tetragonal Ac₃Cu₂CmO₈ (No. 99); r2SCAN+U; mean Bader basin volume V_Bader of Cu 12.8 Å^3; mean Bader basin volume V_Bader of Ac 20.7 Å^3; average Bader volume of Cm 16.8 Å^3; mean Bader basin volume V_Bader of O 13.4 Å^3
orthorhombic Ba₂PdPtBi₄ (No. 38); r2SCAN+rVV10; mean Bader basin volume V_Bader of Ba 29.1 Å^3; mean Bader basin volume V_Bader of Pd 23.6 Å^3; mean Bader basin volume V_Bader of Pt 27.1 Å^3; mean Bader basin volume V_Bader of Bi 33.8 Å^3
DyMnO3 (P63cm); r2SCAN+U; mean Bader basin volume V_Bader of Dy 12.9 Å^3; mean Bader basin volume V_Bader of Mn 9.3 Å^3; mean Bader basin volume V_Bader of O 13.3 Å^3
orthorhombic LaPd₈Bi₂ (No. 71); r²SCAN; mean Bader basin volume V_Bader of La 20.8 Å^3; mean Bader basin volume V_Bader of Pd 18.2 Å^3; mean Bader basin volume V_Bader of Bi 20.5 Å^3
monoclinic SrGaTeO₅ (No. 15); r²SCAN; mean Bader basin volume V_Bader of Sr 17.1 Å^3; mean Bader basin volume V_Bader of Ga 9.3 Å^3; mean Bader basin volume V_Bader of Te 10.8 Å^3; mean Bader basin volume V_Bader of O 15.2 Å^3
cubic V₃Zn₃N (No. 227); r²SCAN; mean Bader basin volume V_Bader of V 10.7 Å^3; mean Bader basin volume V_Bader of Zn 13.7 Å^3; mean Bader basin volume V_Bader of N 10.2 Å^3
triclinic Pb₅Ti₅O₁₄ (No. 1); r2SCAN+U; mean Bader basin volume V_Bader of Pb 21.6 Å^3; mean Bader basin volume V_Bader of Ti 8.1 Å^3; mean Bader basin volume V_Bader of O 13.4 Å^3
trigonal CsTlThBr₆ (No. 163); r2SCAN+rVV10; mean Bader basin volume V_Bader of Cs 41.6 Å^3; mean Bader basin volume V_Bader of Tl 34.3 Å^3; mean Bader basin volume V_Bader of Th 21.3 Å^3; mean Bader basin volume V_Bader of Br 42.2 Å^3
monoclinic Ra₄SnI₄ (No. 12); r2SCAN+rVV10; mean Bader basin volume V_Bader of Ra 37.2 Å^3; mean Bader basin volume V_Bader of Sn 67.9 Å^3; mean Bader basin volume V_Bader of I 54.6 Å^3
tetragonal CaAuGaAl₂ (No. 107); r²SCAN; mean Bader basin volume V_Bader of Ca 14.1 Å^3; mean Bader basin volume V_Bader of Au 34.6 Å^3; mean Bader basin volume V_Bader of Ga 28.1 Å^3; mean Bader basin volume V_Bader of Al 10.8 Å^3
tetragonal Ca₂YMg (No. 99); r²SCAN; mean Bader basin volume V_Bader of Ca 23.5 Å^3; mean Bader basin volume V_Bader of Y 45.4 Å^3; mean Bader basin volume V_Bader of Mg 47.2 Å^3
tetragonal Y₃MgIr₂ (No. 123); r²SCAN; mean Bader basin volume V_Bader of Y 16.2 Å^3; mean Bader basin volume V_Bader of Mg 26.7 Å^3; mean Bader basin volume V_Bader of Ir 30.0 Å^3
rhombohedral Sc₈P₃OS₄ (No. 166); r²SCAN; mean Bader basin volume V_Bader of Sc 10.6 Å^3; mean Bader basin volume V_Bader of P 25.7 Å^3; mean Bader basin volume V_Bader of O 15.9 Å^3; mean Bader basin volume V_Bader of S 24.9 Å^3
tetragonal La₄Pd₁₂P (No. 107); r²SCAN; mean Bader basin volume V_Bader of La 18.9 Å^3; mean Bader basin volume V_Bader of Pd 18.7 Å^3; mean Bader basin volume V_Bader of P 14.6 Å^3
tetragonal Sr₃CaF₈ (No. 139); r²SCAN; mean Bader basin volume V_Bader of Sr 16.2 Å^3; mean Bader basin volume V_Bader of Ca 11.8 Å^3; mean Bader basin volume V_Bader of F 15.5 Å^3
tetragonal SbCl₄F (No. 82); r2SCAN+rVV10; mean Bader basin volume V_Bader of Sb 11.5 Å^3; mean Bader basin volume V_Bader of Cl 31.9 Å^3; mean Bader basin volume V_Bader of F 13.4 Å^3
orthorhombic Na₅WO₄N (No. 36); r²SCAN; mean Bader basin volume V_Bader of Na 8.7 Å^3; mean Bader basin volume V_Bader of W 11.1 Å^3; mean Bader basin volume V_Bader of O 17.6 Å^3; mean Bader basin volume V_Bader of N 24.0 Å^3
SnVS2 (R-3m); r²SCAN; mean Bader basin volume V_Bader of Sn 27.6 Å^3; mean Bader basin volume V_Bader of V 9.2 Å^3; mean Bader basin volume V_Bader of S 22.9 Å^3
orthorhombic V₁₂Sn₃Si (No. 47); r²SCAN; mean Bader basin volume V_Bader of V 12.5 Å^3; mean Bader basin volume V_Bader of Sn 22.2 Å^3; mean Bader basin volume V_Bader of Si 18.2 Å^3
monoclinic CeI₂Br₆ (No. 15); r2SCAN+rVV10; mean Bader basin volume V_Bader of Ce 19.2 Å^3; mean Bader basin volume V_Bader of I 42.5 Å^3; mean Bader basin volume V_Bader of Br 39.3 Å^3
Cs3Ni2Cl8 (C2); r2SCAN+U+rVV10; mean Bader basin volume V_Bader of Cs 37.0 Å^3; mean Bader basin volume V_Bader of Ni 12.1 Å^3; mean Bader basin volume V_Bader of Cl 33.3 Å^3
Ba4Zr3S10 (I4/mmm); r2SCAN+rVV10; mean Bader basin volume V_Bader of Ba 27.7 Å^3; mean Bader basin volume V_Bader of Zr 11.9 Å^3; mean Bader basin volume V_Bader of S 29.9 Å^3
triclinic Sr₂AgF₆ (No. 2); r²SCAN; mean Bader basin volume V_Bader of Ag 16.0 Å^3; mean Bader basin volume V_Bader of Sr 16.4 Å^3; mean Bader basin volume V_Bader of F 15.0 Å^3
monoclinic Cs₂Hg₅ (No. 12); r²SCAN; mean Bader basin volume V_Bader of Cs 38.9 Å^3; mean Bader basin volume V_Bader of Hg 36.2 Å^3
Hf4MoZn3 (P4/mmm); r²SCAN; mean Bader basin volume V_Bader of Hf 16.2 Å^3; mean Bader basin volume V_Bader of Mo 21.6 Å^3; mean Bader basin volume V_Bader of Zn 19.1 Å^3
monoclinic K₂EuSiSe₅ (No. 14); r2SCAN+rVV10; mean Bader basin volume V_Bader of K 22.0 Å^3; mean Bader basin volume V_Bader of Eu 20.4 Å^3; mean Bader basin volume V_Bader of Si 8.3 Å^3; mean Bader basin volume V_Bader of Se 35.6 Å^3
MnFeCuGe2 (Pmma); r²SCAN; mean Bader basin volume V_Bader of Mn 11.1 Å^3; mean Bader basin volume V_Bader of Fe 11.2 Å^3; mean Bader basin volume V_Bader of Cu 12.5 Å^3; mean Bader basin volume V_Bader of Ge 17.3 Å^3
monoclinic Fe(BF₄)₂ (No. 12); r2SCAN+U+rVV10; mean Bader basin volume V_Bader of Fe 10.6 Å^3; mean Bader basin volume V_Bader of B 1.0 Å^3; mean Bader basin volume V_Bader of F 13.9 Å^3
tetragonal YCu₂GaAl (No. 129); r²SCAN; mean Bader basin volume V_Bader of Y 15.9 Å^3; mean Bader basin volume V_Bader of Cu 19.9 Å^3; mean Bader basin volume V_Bader of Ga 18.0 Å^3; mean Bader basin volume V_Bader of Al 10.9 Å^3
rhombohedral Rb₂UHfS₆ (No. 166); r2SCAN+rVV10; mean Bader basin volume V_Bader of Rb 28.0 Å^3; mean Bader basin volume V_Bader of U 17.2 Å^3; mean Bader basin volume V_Bader of Hf 12.2 Å^3; mean Bader basin volume V_Bader of S 31.3 Å^3
monoclinic CuP₃O₉ (No. 9); r²SCAN; mean Bader basin volume V_Bader of Cu 7.4 Å^3; mean Bader basin volume V_Bader of P 2.8 Å^3; mean Bader basin volume V_Bader of O 15.1 Å^3
orthorhombic Mg₂Pd₂In (No. 71); r²SCAN; mean Bader basin volume V_Bader of Mg 6.5 Å^3; mean Bader basin volume V_Bader of Pd 28.0 Å^3; mean Bader basin volume V_Bader of In 23.3 Å^3